compound, space group, theory, result
orthorhombic PbSi5, Fmm2, MACE-MPA-0 (machine-learned potential), formation energy 0.27 eV per atom
HgCd3S4, R3m, GGA-PBEsol, conduction-band effective mass 0.06 m_0